Calculated properties

* Au$_{2}$Ga$_{2}$Sn (#164): SCAN+rVV10 density of states within about 0.2 eV of the Fermi energy 0.380 states/eV per atom
* PtNiSi (#156), under uniaxial strain of +3.6% in the [1$\bar{1}$00] direction: AM05 density of states within about 0.2 eV of the Fermi energy 0.442 states/eV per atom, total energy per atom referenced to zero strain 8.157 meV atom⁻¹, tension-positive uniaxial stress 5.006 GPa
* MoOBr$_{2}$I$_{2}$ (#12): rVV10 density of states within about 0.2 eV of the Fermi energy 0.346 states/eV per atom, G$_{Hill}$ 16.14 GPa, Young's modulus (Voigt–Reuss–Hill average) 41.42 GPa, Poisson's ratio ν$_{H}$ in the Hill approximation 0.283
* CoSn$_{2}$ (#225), ε$_{biax}$ = -0.5% in the (001) plane: SCAN+rVV10 density of states within about 0.2 eV of the Fermi energy 0.539 states/eV per atom, ⟨v$_{F}$⟩ 6.033 10⁵ m/s, total energy per atom referenced to zero strain 0.361 meV atom⁻¹, mean biaxial stress (tension positive) -1.033 GPa
* orthorhombic Ti₂CuB₂ (Cmmm, No. 65): PBEsol density of states within about 0.2 eV of the Fermi energy 0.405 states/eV per atom, G$_{Hill}$ 150.9 GPa, Young's modulus (Voigt–Reuss–Hill average) 361.6 GPa, directionally averaged bare plasma frequency 3.849 eV, ⟨ρλ⟩ (orientational average) 13.82 10⁻¹⁶ Ω m², Poisson's ratio ν$_{H}$ in the Hill approximation 0.198
* ordered HfSi$_{0.75}$Ge$_{0.25}$ (#6), lattice parameters set to Pt$_{4}$Si$_{3}$Ge values: HSE06 density of states within about 0.2 eV of the Fermi energy 0.205 states/eV per atom
* VCu$_{3}$ (#225): r2SCAN density of states within about 0.2 eV of the Fermi energy 0.538 states/eV per atom, ⟨v$_{F}$⟩ 2.918 10⁵ m/s, directionally averaged bare plasma frequency 3.344 eV, ⟨ρλ⟩ (orientational average) 14.45 10⁻¹⁶ Ω m²
* Ti$_{2}$GaSb$_{3}$ (#115), lattice parameters set to Zr$_{2}$GaSb$_{3}$ values: SCAN density of states within about 0.2 eV of the Fermi energy 0.513 states/eV per atom
* Ti2AlSb3 (P-4m2): rSCAN density of states within about 0.2 eV of the Fermi energy 0.453 states/eV per atom
* MgSc$_{2}$C (#166), lattice parameters set to MgSc$_{2}$O values: vdW-DF3-opt1 density of states within about 0.2 eV of the Fermi energy 0.805 states/eV per atom, ⟨v$_{F}$⟩ 2.460 10⁵ m/s
* MgNb$_{2}$Ni$_{3}$ (#123), ε$_{biax}$ = +0.8% in the (001) plane: HSE06 density of states within about 0.2 eV of the Fermi energy 0.496 states/eV per atom, total energy per atom referenced to zero strain 1.491 meV atom⁻¹, mean biaxial stress (tension positive) 2.119 GPa
* HfW$_{2}$N$_{2}$ (#71): PBEsol density of states within about 0.2 eV of the Fermi energy 0.397 states/eV per atom, G$_{Hill}$ 132.5 GPa, Young's modulus (Voigt–Reuss–Hill average) 350.0 GPa, directionally averaged bare plasma frequency 4.421 eV, ⟨ρλ⟩ (orientational average) 12.71 10⁻¹⁶ Ω m², Poisson's ratio ν$_{H}$ in the Hill approximation 0.321
* ordered Sn$_{0.5}$Ge$_{0.5}$ (#129): PBEsol density of states within about 0.2 eV of the Fermi energy 0.460 states/eV per atom, ⟨v$_{F}$⟩ 11.34 10⁵ m/s, directionally averaged bare plasma frequency 10.31 eV, bare in-plane plasma frequency ω$_{p}$,ab 10.78 eV, unscreened plasma frequency along c 9.324 eV, ⟨ρλ⟩ (orientational average) 6.455 10⁻¹⁶ Ω m²
* Nb2MoZn (P4/mmm): PBEsol density of states within about 0.2 eV of the Fermi energy 0.510 states/eV per atom
* ZrMoRu (#107), lattice parameters set to ZrTaRu values: PBEsol density of states within about 0.2 eV of the Fermi energy 1.391 states/eV per atom, ⟨v$_{F}$⟩ 2.649 10⁵ m/s, directionally averaged bare plasma frequency 4.319 eV, bare in-plane plasma frequency ω$_{p}$,ab 4.587 eV, unscreened plasma frequency along c 3.727 eV, ⟨ρλ⟩ (orientational average) 8.974 10⁻¹⁶ Ω m²
* ScIrRhGa (#216), lattice parameters set to ScIrCoGa values: HSE06 density of states within about 0.2 eV of the Fermi energy 0.081 states/eV per atom
* Ti$_{5}$Ru (#65): AM05 density of states within about 0.2 eV of the Fermi energy 1.278 states/eV per atom
* Si$_{2}$CGe (#156), ε$_{biax}$ = +0.8% in the (0001) plane: PBEsol density of states within about 0.2 eV of the Fermi energy 0.248 states/eV per atom, ⟨v$_{F}$⟩ 5.176 10⁵ m/s, directionally averaged bare plasma frequency 3.645 eV, bare in-plane plasma frequency ω$_{p}$,ab 4.186 eV, ⟨ρλ⟩ (orientational average) 21.60 10⁻¹⁶ Ω m², basal-plane ρλ 16.66 10⁻¹⁶ Ω m²
* ScCu$_{2}$Ga (#123): PBEsol density of states within about 0.2 eV of the Fermi energy 0.428 states/eV per atom, ⟨v$_{F}$⟩ 5.355 10⁵ m/s, G$_{Hill}$ 24.98 GPa, Young's modulus (Voigt–Reuss–Hill average) 69.47 GPa, elastic modulus C$_{11}$ 122.0 GPa, elastic modulus C$_{12}$ 85.93 GPa
* TaSi (#71): optB88-vdW density of states within about 0.2 eV of the Fermi energy 0.208 states/eV per atom, ⟨v$_{F}$⟩ 3.591 10⁵ m/s
* BeTa (#63), lattice parameters set to BeZr values: SCAN density of states within about 0.2 eV of the Fermi energy 0.746 states/eV per atom, ⟨v$_{F}$⟩ 4.239 10⁵ m/s
* Hf$_{3}$ZrCN$_{3}$ (#123): LDA density of states within about 0.2 eV of the Fermi energy 0.277 states/eV per atom
* TiMoN (#129), lattice parameters set to HfMoN values: LDA density of states within about 0.2 eV of the Fermi energy 0.619 states/eV per atom
* 2H-TaS$_{2}$, ε$_{biax}$ = +1.5% in the (0001) plane: rSCAN density of states within about 0.2 eV of the Fermi energy 0.811 states/eV per atom
* MoRu$_{2}$Ni$_{2}$ (#107), strained +4.5% in shear between [001] and [110]: LDA density of states within about 0.2 eV of the Fermi energy 1.203 states/eV per atom
* Zr$_{3}$MoN$_{4}$ (#25): PBEsol density of states within about 0.2 eV of the Fermi energy 0.430 states/eV per atom, G$_{Hill}$ 155.2 GPa, Young's modulus (Voigt–Reuss–Hill average) 394.2 GPa, Poisson's ratio ν$_{H}$ in the Hill approximation 0.270, polycrystalline P-wave velocity 7.898 km/s, polycrystalline transverse sound velocity 4.436 km/s
* W$_{2}$MoSi (#40): r2SCAN (remark: doubtful) density of states within about 0.2 eV of the Fermi energy 0.426 states/eV per atom
* LaLu$_{2}$Cu (#99): r2SCAN+SOC density of states within about 0.2 eV of the Fermi energy 1.380 states/eV per atom, ⟨v$_{F}$⟩ 2.424 10⁵ m/s
* PtZn$_{2}$ (#164): HSE06 density of states within about 0.2 eV of the Fermi energy 0.300 states/eV per atom
* Tl$_{2}$SbBi (#122): r2SCAN density of states within about 0.2 eV of the Fermi energy 0.149 states/eV per atom
* MgAgAl (#63), lattice parameters set to MgCuAl values: r2SCAN density of states within about 0.2 eV of the Fermi energy 0.264 states/eV per atom, directionally averaged bare plasma frequency 6.588 eV, ⟨ρλ⟩ (orientational average) 11.99 10⁻¹⁶ Ω m²
* ZrPdNiGa (F-43m), on the lattice of ZrPdNiSn: LDA density of states within about 0.2 eV of the Fermi energy 0.778 states/eV per atom, ⟨v$_{F}$⟩ 3.633 10⁵ m/s, highest spin magnetic moment among all atomic sites 0.000 μB